{"compound": "orthorhombic Ba2MgAs2", "space_group": "Cmc21, No. 36", "system": "K_{Ba}, Wyckoff position 4a at (0, 0.2, 0.33), chemical potentials most favourable to the defect", "method": "r2SCAN+rVV10 with HSE06 band edges", "defect formation enthalpy with the Fermi energy at midgap [eV]": 0.58}
{"compound": "CoP3", "space_group": "Im-3", "system": "Co vacancy, in the growth that favours it most", "method": "r2SCAN with HSE06 band edges", "remark": "further charges may be stable", "defect formation enthalpy with the Fermi energy at midgap [eV]": 2.37}
{"compound": "ullmannite-type IrSbSe", "space_group": "P213", "system": "Ir vacancy, in the growth that favours it most", "method": "r2SCAN with HSE06 band edges", "remark": "further charges may be stable", "defect formation enthalpy with the Fermi energy at midgap [eV]": 2.36}
{"compound": "1T-HfS2", "space_group": "P-3m1, No. 164", "system": "Hf_{i}, Δμ at the growth limit of lowest defect ΔHf", "method": "r2SCAN+rVV10 with HSE06 band edges", "remark": "further charges may be stable", "defect formation enthalpy with the Fermi energy at midgap [eV]": -2.40}
{"compound": "tetragonal SrMg3SiN4", "space_group": "I41/a, No. 88", "system": "Li_{Sr}, Δμ at the growth limit of lowest defect ΔHf", "method": "r2SCAN with HSE06 band edges", "remark": "further charges may be stable", "defect formation enthalpy with the Fermi energy at midgap [eV]": 0.76}
{"compound": "wurtzite BN", "system": "v_{N}, Δμ at the growth limit of lowest defect ΔHf", "method": "r2SCAN with HSE06 band edges", "remark": "further charges may be stable", "defect formation enthalpy with the Fermi energy at midgap [eV]": 4.46}
{"compound": "trigonal BiI3", "space_group": "P-31m, No. 162", "system": "H_{i}, Δμ at the growth limit of lowest defect ΔHf", "method": "r2SCAN+rVV10 with HSE06 band edges", "defect formation enthalpy with the Fermi energy at midgap [eV]": 1.52}
{"compound": "orthorhombic Nb2Pd3Se8", "space_group": "Pbam, No. 55", "system": "Ti_{Nb}, Δμ at the growth limit of lowest defect ΔHf", "method": "r2SCAN with HSE06 band edges", "defect formation enthalpy with the Fermi energy at midgap [eV]": 0.30}
{"compound": "SrBe3O4", "space_group": "P-62c", "system": "La on Sr's site, in the growth that favours it most", "method": "r2SCAN with HSE06 band edges", "remark": "further charges may be stable", "defect formation enthalpy with the Fermi energy at midgap [eV]": -0.98}
{"compound": "trirutile ZnSb2O6", "system": "v_{Zn}, Δμ at the growth limit of lowest defect ΔHf", "method": "r2SCAN with HSE06 band edges", "remark": "further charges may be stable", "defect formation enthalpy with the Fermi energy at midgap [eV]": 4.03}
{"compound": "rhombohedral MgCd4S5", "space_group": "R3m, No. 160", "system": "Li_{Mg}, Δμ at the growth limit of lowest defect ΔHf", "method": "r2SCAN+rVV10 with HSE06 band edges", "defect formation enthalpy with the Fermi energy at midgap [eV]": 0.27}
{"compound": "monoclinic P2Te2O9", "space_group": "Cc, No. 9", "system": "S_{O}, Wyckoff position 4a at (0.48, 0.11, 0.39), chemical potentials most favourable to the defect", "method": "r2SCAN with HSE06 band edges", "remark": "further charges may be stable", "defect formation enthalpy with the Fermi energy at midgap [eV]": 0.92}